Calculated properties

Pt15Sc16WO56 (R-3m, no. 166); HSE; calculated energy band gap: 0.85 eV